compound	system	functional	remark	Bader charge on Pt in the ground state [e]	QTAIM charge of Pt in the presence of the core hole, including the hole's charge [e]	range of initial-state Pt 4f7/2 core-level shifts among like atoms (max − min) [eV]
bare Pt(111)	surface Pt atom (bonded to 9 Pt, and to W of the adsorbate; 0.1 Å above the adsorbate-free surface's top heavy atom; one of 3 alike) beside the adsorbed product of the step WCl5 → WCl4* + Cl*, coverage 0.94 per nm²	r²SCAN on r²SCAN+rVV10 geometries	the program warned about the relaxation's electronic state; the product may have lower forms	-0.13	-0.06	0.14